{"formula": "PdCu3Al4", "sg": "P4/mmm", "xc": "r2SCAN meta-GGA", "imaginary part of the dielectric constant due to interband transitions at 0.5 eV": 52, "imaginary part of the dielectric constant due to interband transitions at 0.75 eV": 56, "imaginary part of the dielectric constant due to interband transitions at 1 eV": 40, "imaginary part of the dielectric constant due to interband transitions at 1.25 eV": 36, "imaginary part of the dielectric constant due to interband transitions at 1.5 eV": 39, "imaginary part of the dielectric constant due to interband transitions at 2 eV": 30}
{"formula": "RhCu", "sg": "Pmmn", "xc": "r2SCAN meta-GGA", "imaginary part of the dielectric constant due to interband transitions at 0.5 eV": 113, "imaginary part of the dielectric constant due to interband transitions at 0.75 eV": 74, "imaginary part of the dielectric constant due to interband transitions at 1 eV": 63, "imaginary part of the dielectric constant due to interband transitions at 1.25 eV": 57, "imaginary part of the dielectric constant due to interband transitions at 1.5 eV": 42, "imaginary part of the dielectric constant due to interband transitions at 2 eV": 26}